First-principles data

rev-vdW-DF2 predicts that the band of the antisymmetric Hf-O stretch of OH bonded to Hf (one mode per cell) at the reacting site before the step Hf-O-H* + Hf(NMe2)4 → Hf-O-Hf(NMe2)3* + HNMe2 (earlier: HfCl4 binds at O-H and loses Cl as HCl, then H2O replaces the grafted group's Cl with OH, releasing HCl (three times)) on SiO2(101) (α-cristobalite, 4.9 single silanols/nm²) (1.6 nm² per periodic cell) (remark: not checked against measurements; less sure, as it couples to atoms that were held) has an infrared intensity (per cell, field normal to the surface) of 0.4 km/mol.
DFT (PBEsol) predicts that the band of the Si-H stretch of SiH bonded to three Si (the lower in wavenumber of 2 such; 3 modes per cell) at the reacting site after the step Si-H* + Hf(MeCp)2Me(OMe) → Si-Hf(MeCp)2(OMe)* + CH4 on Si(100)-(2×1), with one H on each dimer atom (1.2 nm² cell) (remark: not checked against measurements; the product may have lower forms) has an infrared intensity (per cell, field normal to the surface) of 31 km/mol.
rev-vdW-DF2 predicts that the band of the antisymmetric Hf-O stretch of OH bonded to two Hf (4 modes per cell) at the reacting site after the step O-H* + MoO2Cl2 → O-MoO2Cl* + HCl on hydroxylated m-HfO2(001) surface at a bridging OH coverage of 7.6 nm⁻² (1.1 nm² per periodic cell) (remark: not checked against measurements; the product may have lower forms; less sure, as it couples to atoms that were held) has an infrared intensity (per cell, field normal to the surface) of 16 km/mol.
rev-vdW-DF2 predicts that the band of the antisymmetric C-H stretch of CH3 bonded to N (the higher in wavenumber of 2 such; 2 modes per cell) at the reacting site after the step N-Hf(NH2)(NMe2)2* + NH3 → N-Hf(NH2)2(NMe2)* + HNMe2 (earlier: Hf(NMe2)4 binds at N-H and loses NMe2 as HNMe2, then NH3 replaces the grafted group's NMe2 with NH2, releasing HNMe2) on β-Si3N4(0001) with 6.0 NH2/nm² and 6.0 NH/nm² (1.5 nm² per periodic cell) (remark: not checked against measurements; the product may have lower forms) has an infrared intensity (per cell, field normal to the surface) of 7.2 km/mol.